Formula, Case, Functional, Remark, Result
clean W(110) surface, "reaction C2H5S* → C2H4 + SH* at a full inhibitor layer of diethyl disulfide (bound by Et2S2 → 2 C2H5S*; 2.7 per nm²), 1.48 nm² of surface per supercell", r²SCAN+rVV10, this method missed its lab check on layers' densities and losses; the product isn't quite the equation's, reaction energy before product desorption 1.15 eV; ΔE_rxn to the separated products 1.30 eV
wurtzite CoO(0001) with 5.7 bridging OH per nm² (a model of cobalt's native oxide), "reaction O-H* + Hf(NMe2)4 → O-Hf(NMe2)3* + HNMe2 (Hf(NMe2)4 = tetrakis(dimethylamido)hafnium) at a full inhibitor layer of 3-hexyne (bound by hexyne + H* → C6H11*; 2.8 per nm²), less one molecule per cell,, 1.40 nm² cell", r²SCAN+rVV10, not checked against measurements, reaction energy from the separated reactants to the adsorbed products -2.02 eV
clean Mo(110) surface, "reaction Mo(CO)6 → Mo(CO)5* + CO* at a full inhibitor layer of N,N-dimethylaniline (bound by PhNMe2 → C8H10N* + ½ H2; 2.0 per nm²), 1.54 nm² of surface per supercell", rev-vdW-DF2//r²SCAN+rVV10, not checked against measurements; other bonds change too, reaction energy from the separated reactants to the adsorbed products -1.85 eV
amorphous MoO3 with 4.1 OH per nm² (a model of molybdenum's native oxide), "reaction RuCp2 → Ru(C5H5)* + C5H5* (RuCp2 = bis(cyclopentadienyl)ruthenium), 1.46 nm² cell", optB88-vdW//r²SCAN+rVV10, not checked against measurements; one patch of a glass that a learned potential made, reaction energy from the separated reactants to the adsorbed products 1.23 eV